First-principles data

Sm(IO3)3 [P21/c, monoclinic], Ca(Sm), in equilibrium with the phases into which the crystal would decompose | r2SCAN with HSE06 band edges | formation energy (EF = Eg/2) 0.39 eV
LaPS4 [I41/acd, tetragonal], F(S), site 32g at 0.1 0.11 0.0, in the growth that favours it most | r2SCAN+rVV10 with HSE06 band edges (remark: further charges may be stable) | formation energy (EF = Eg/2) 1.48 eV